Calculated properties

Task: estimate the DFT (r2SCAN) result for Ag5AuGa2 [Immm].
Answer: Ag 4d partial density of states at the Fermi level per eV per Ag atom 0.052, Au 5d partial density of states at the Fermi level per eV per Au atom 0.094, Ga 4s partial density of states at the Fermi level per eV per Ga atom 0.12 and Ga 4p partial density of states at the Fermi level per eV per Ga atom 0.44

Q: What does DFT (r2SCAN) give for SrCa2LaAu4 [R-3m]?
A: The Sr 4d partial density of states at the Fermi level per eV per Sr atom is 0.63, the Ca 3d partial density of states at the Fermi level per eV per Ca atom is 0.38, the La 5d partial density of states at the Fermi level per eV per La atom is 1.10, the La 4f partial density of states at the Fermi level per eV per La atom is 0.12 and the Au 5d partial density of states at the Fermi level per eV per Au atom is 0.057.

Task: estimate the DFT (r2SCAN) result for SrIr2In2 [P2_1/m].
Answer: Sr 4d partial density of states at the Fermi level per eV per Sr atom 0.22, Ir 5d partial density of states at the Fermi level per eV per Ir atom 0.57, In 5s partial density of states at the Fermi level per eV per In atom 0.054 and In 5p partial density of states at the Fermi level per eV per In atom 0.37

Q: What does DFT (r2SCAN) give for Sr2Ga2Al [C2/m]?
A: The Sr 4d partial density of states at the Fermi level per eV per Sr atom is 0.43, the Ga 4s partial density of states at the Fermi level per eV per Ga atom is 0.016, the Ga 4p partial density of states at the Fermi level per eV per Ga atom is 0.48 and the Al 3p partial density of states at the Fermi level per eV per Al atom is 0.45.

Q: What does DFT (r2SCAN) give for La2Sc2Ge2C [I4/mmm]?
A: The La 5d partial density of states at the Fermi level per eV per La atom is 0.17, the La 4f partial density of states at the Fermi level per eV per La atom is 0.013, the Sc 3d partial density of states at the Fermi level per eV per Sc atom is 0.074, the Ge 4s partial density of states at the Fermi level per eV per Ge atom is 0.001, the Ge 4p partial density of states at the Fermi level per eV per Ge atom is 0.029 and the C 2p partial density of states at the Fermi level per eV per C atom is 0.021.

Task: estimate the DFT (r2SCAN) result for EuMn2P2 [P-3m1].
Answer: Eu 5d partial density of states at the Fermi level per eV per Eu atom 0.16, Eu 4f partial density of states at the Fermi level per eV per Eu atom 1.50, Mn 3d partial density of states at the Fermi level per eV per Mn atom 0.13 and P 3p partial density of states at the Fermi level per eV per P atom 0.083

Task: estimate the DFT (r2SCAN) result for Rb4IrF10 [I4/m].
Answer: Ir 5d partial density of states at the Fermi level per eV per Ir atom 3.76 and F 2p partial density of states at the Fermi level per eV per F atom 0.46

Q: What does DFT (r2SCAN) give for Ca2Mg [I4/mmm]?
A: The Ca 3d partial density of states at the Fermi level per eV per Ca atom is 0.86.